HSE06 gives KLi$_2$CeSb$_2$ (P$\bar{3}$m1, trigonal) a calculated band gap of 1.2 eV.
r2SCAN predicts that PdAg4Zn5 (P4/mmm) has a nearest-neighbour bond length d(Pd–Zn) of 2.63 Å and a nearest-neighbour bond length d(Ag–Zn) of 2.72 Å.
r2SCAN predicts that C$_{38}$H$_{30}$Ge$_2$O$_2$Pt (P$\bar{1}$, triclinic) has a bandgap (r2SCAN, SOC not included) of 1.67 eV.
r²SCAN+rVV10 predicts that La5P4O (I4) has an elastic stiffness C11 of 150 GPa, an elastic stiffness C12 of 40.8 GPa, an elastic stiffness C13 of 20.2 GPa, an elastic stiffness C33 of 162 GPa, an elastic stiffness C44 of 31.5 GPa and an elastic stiffness C66 of 44.8 GPa.
r2SCAN predicts that Sc$_8$CoPt$_2$ (C2/m, monoclinic) has a V$_{zz}$ at the Co nucleus of -2.82 ×10²¹ V/m², a quadrupole asymmetry parameter for cobalt of 0.09, an absolute value of eQV_zz/h at the cobalt nucleus of 28.6 MHz and a highest ν$_{NQR}$(Co) of 6.12 MHz.
r2SCAN gives Ta$_{14}$NbMo (Cmmm, orthorhombic) a DOS(E$_F$) of 1.13 per eV per atom.
r²SCAN+rVV10 predicts that PtBr2Cl6 (C2/c) has a volume per atom of 26 A^3/atom.
HSE06 gives Rb$_2$CoF$_4$ (I4/mmm, tetragonal) a largest absolute integrated magnetization in any Co atomic sphere of 2.64 Bohr magnetons.
r2SCAN gives Na2ZrGeSe4 (P2/m) an electron effective mass m$_n$* (density of states) of 1.2 mₑ, a N$_c$ at 300 K of 3.5e+19 cm⁻³, an energy separation to the next conduction band of 1.10 eV, a hole effective mass of 0.55 mₑ, an effective hole mass for density of states calculations of 1.1 mₑ and a VB effective density of states at 300 K of 3e+19 cm⁻³.
r²SCAN+rVV10 predicts that La$_3$BiTe$_2$ (Cmmm, orthorhombic) has an absorption cross section per unit volume of a small sphere in water from 400 to 700 nm of 13 μm²/μm³ and an absorption cross section per unit volume of a small sphere in water from 700 to 1350 nm of 17 μm²/μm³.
r2SCAN predicts that MnPd8Au2 (C2/m) has a size of the spin moment per manganese atom with spin-orbit interaction included of 4.20 Bohr magnetons, a size of the spin moment per palladium atom with spin-orbit interaction included of 0.23 Bohr magnetons and a total spin mag. moment incl. SO coupling of 6.15 μB per formula unit.
r2SCAN gives Ca2Pt3Au4 (Fmmm) a DOS(E$_F$) of 0.28 per eV per atom.
r2SCAN gives Cr3Co2Ga2 (R3m) a volume per atom of 12 A^3/atom.
r2SCAN predicts that NiIrPt$_2$ (Cmmm, orthorhombic) has a formation enthalpy of 0.0 eV per atom.
r²SCAN+rVV10 shifted to the HSE06 gap gives RbNbBr$_3$Cl$_3$ (R3m, rhombohedral) an ordinary-ray index of refraction at a wavelength of 589 nm of 2.31 and a n (E ∥ c, λ = 589 nm) of 2.24.
r²SCAN+rVV10 predicts that In$_5$Bi$_2$ (C2/m, monoclinic) has a nearest-neighbour spacing d(In–In) of 3.07 Å and a nearest-neighbour bond length d(In–Bi) of 3.11 Å.
r2SCAN predicts that Sc$_3$MnIr$_4$ (P4/mmm, tetragonal) has a nearest-neighbour bond length d(Mn–Ir) of 2.68 Å and a nearest-neighbour bond length d(Sc–Ir) of 2.76 Å.
r²SCAN shifted to the HSE06 gap predicts that La2CuInS5 (Pnma) has a calculated onset energy in excess of the band gap E$_g$ of 0.23 eV, an optical absorption edge at 10 μm⁻¹ (direct transitions only) of 2.82 eV, a direct optical absorption coefficient α at λ = 589 nm of 2.2 per μm and an ideal solar cell efficiency η (thickness L = 0.5 μm, direct absorption) of 18.6 %.
r²SCAN+U shifted to the HSE06 gap predicts that Sr$_3$CaMn$_2$Ti$_2$O$_{12}$ (Cmm2, orthorhombic) has an a-axis refractive index at 589 nm of 2.56, an index of refraction for b-polarized light (589 nm) of 2.57 and a n (E ∥ c, λ = 589 nm) of 2.56.
r2SCAN gives NiPt2Se4 (Fd-3m) an occupation n_3d per Ni atom of 8.9, a nickel 3d band centre (filled states only, Fermi level at zero) of -1.64 eV, an occupation n_5d per Pt atom of 8.5, a platinum 5d band centre (filled states only, Fermi level at zero) of -4.40 eV, an occupation n_4p per Se atom of 4.4 and a selenium 4p band centre (filled states only, Fermi level at zero) of -4.55 eV.
r²SCAN+rVV10 gives RaVSeS$_2$ (Amm2, orthorhombic) a size of the spin moment per vanadium atom with spin-orbit interaction included of 1.23 Bohr magnetons and a total spin mag. moment incl. SO coupling of 1.02 μB per formula unit.
r2SCAN gives Zr2Pd2Al (P4/mbm) a Fermi-level DOS projected onto Zr 4d orbitals (per eV per Zr atom) of 0.80, a Fermi-level DOS projected onto Pd 4d orbitals (per eV per Pd atom) of 0.15 and a Fermi-level DOS projected onto Al 3p orbitals (per eV per Al atom) of 0.40.
r²SCAN+rVV10 gives C$_{10}$H$_6$Br$_2$O$_2$S$_3$ (P$\bar{1}$, triclinic) an effective mass of electrons at an angle of 23° to [11$\bar{1}$] of 2.4 mₑ, an effective mass of electrons at an angle of 9° to [1$\bar{1}$0] of 5.4 mₑ and an effective mass of electrons at an angle of 25° to [111] of 19 mₑ.
r²SCAN with spin–orbit coupling gives RbPbBiBr$_6$ (P$\bar{3}$1c, trigonal) a spin-orbit-induced spin splitting in the valence band of 0.00 meV, a spin-splitting coefficient α$_{VB}$ of 0.00 eV Å, a magnitude of the conduction-band spin splitting of 0.00 meV and a SOC-induced spin-splitting parameter α (conduction band) of 0.00 eV Å.
r²SCAN+rVV10 gives Tl$_2$DyBiSe$_4$ (P2/m, monoclinic) a nearest-neighbour bond length d(Dy–Se) of 2.87 Å, a nearest-neighbour bond length d(Bi–Se) of 2.94 Å and a nearest-neighbour bond length d(Tl–Se) of 3.24 Å.
r2SCAN predicts that Ho$_4$Ni$_2$InGe$_4$ (C2/m, monoclinic) has an average interband contribution to Im(ε) in the 800–2500 nm range of 25.
r2SCAN gives YMg5Ni (Cmcm) an elastic stiffness C44 of 19.4 GPa, an elastic stiffness C55 of 55.0 GPa and an elastic stiffness C66 of 43.5 GPa.
r2SCAN predicts that KNa$_2$YSi$_6$O$_{15}$ (Imma, orthorhombic) has an absolute value of eQV_zz/h at the sodium nucleus of 2.86 MHz, a highest ν$_{NQR}$(Na) of 1.55 MHz, a V$_{zz}$ at the Y nucleus of 3.31 ×10²¹ V/m² and a quadrupole asymmetry parameter for yttrium of 0.46.
r2SCAN predicts that TiAu5Zn4 (Pmmm) has a B$_0$ of 138 GPa.
r2SCAN gives MgZr2 (I4/mmm) a mean atoms-in-molecules (AIM) basin volume for Mg of 11.6 Å^3 and a mean atoms-in-molecules (AIM) basin volume for Zr of 28.8 Å^3.
r²SCAN+U predicts that AgMoF$_6$ (P$\bar{1}$, triclinic) has an elastic stiffness C24 of 3.7 GPa, an elastic stiffness C25 of 3.8 GPa, an elastic stiffness C26 of -0.5 GPa, an elastic stiffness C34 of -1.0 GPa, an elastic stiffness C35 of -0.5 GPa and an elastic stiffness C36 of 0.2 GPa.
r2SCAN gives ScTiNi$_4$Ga$_2$ (P$\bar{6}$m2, hexagonal) an average interband contribution to Im(ε) in the 800–2500 nm range of 26.